[DFT (r2SCAN)] DyCuCd in P-62m: formation energy = -0.34 eV/atom
[DFT (r2SCAN)] Y3Co in Pnma: formation energy = -0.03 eV/atom
[DFT (r2SCAN)] Ni3IrGa in P2_1/c: formation energy = -0.17 eV/atom
[r2SCAN+U+rVV10] Na4FeCl6F in F-43m: formation energy = -1.77 eV/atom
[r2SCAN+rVV10] TlSr5I5 in C2/m: formation energy = -1.44 eV/atom
[DFT (r2SCAN)] Mg2Rh2Ge in Immm: formation energy = -0.53 eV/atom
[r2SCAN+rVV10] W3Te4 in R-3: formation energy = -0.06 eV/atom
[DFT (r2SCAN)] CaAg2AlS4 in I-42m: formation energy = -1.03 eV/atom
[r2SCAN+rVV10] KTlIn2I8 in I-4m2: formation energy = -0.78 eV/atom
[r2SCAN+rVV10] Fr6H5I in C2/m: formation energy = -0.43 eV/atom
[DFT (r2SCAN)] Sc2Mn3Si in C2: formation energy = -0.36 eV/atom
[DFT (r2SCAN)] Rh2SnAs in Pmn2_1: formation energy = -0.53 eV/atom
[DFT (r2SCAN)] BaSrPt4Sn2 in P-6m2: formation energy = -0.80 eV/atom
[DFT (r2SCAN)] Ti2Zn3Ga3 in Pmmm: formation energy = -0.41 eV/atom
[DFT (r2SCAN)] ThVB4 in Cmmm: formation energy = -0.71 eV/atom
[DFT (r2SCAN)] Ga5Al2 in P4/mbm: formation energy = 0.09 eV/atom
[DFT (r2SCAN)] TiFe14Ge in Cmmm: formation energy = -0.07 eV/atom
[r2SCAN+rVV10] Rb3Ce2YSe6 in C2/m: formation energy = -2.02 eV/atom
[DFT (r2SCAN)] Hf2Fe5SiB2 in P4/mbm: formation energy = -0.35 eV/atom
[DFT (r2SCAN)] Rb3Be2F8 in R-3m: formation energy = -3.04 eV/atom
[DFT (r2SCAN)] Mg4Pt7Si6 in Im-3m: formation energy = -0.82 eV/atom
[r2SCAN+rVV10] Nd2MoTe3O12 in Pnma: formation energy = -2.21 eV/atom
[r2SCAN+U] LiPbCrO4 in Imma: formation energy = -1.80 eV/atom
[r2SCAN+rVV10] Cs4OF in C2/m: formation energy = -1.59 eV/atom